DFT-PBE run on orthorhombic Cs2I [Pnma, orthorhombic] finished: ρ_calc = 2.66 g/cm^3, ΔE vs. competing phases = 60 meV per atom, E_coh per atom = 1.90 eV per atom, density of states at the Fermi level = 0.54 per eV per atom
DFT-PBE run on Rb3LuCl6 [R-3] finished: ρ_calc = 2.81 g/cm^3, ΔE vs. competing phases = 4 meV per atom, E_coh per atom = 3.67 eV per atom
DFT-r2SCAN run on hexagonal NiPb3Y5 [P63/mcm, hexagonal] finished: ρ_calc = 7.68 g/cm^3, ΔE vs. competing phases = 20 meV per atom, E_coh per atom = 4.42 eV per atom, density of states at the Fermi level = 0.74 per eV per atom
DFT-r2SCAN run on Os2NbAl [Fm-3m] finished: ρ_calc = 13.99 g/cm^3, ΔE vs. competing phases = -188 meV per atom, E_coh per atom = 7.12 eV per atom, density of states at the Fermi level = 0.06 per eV per atom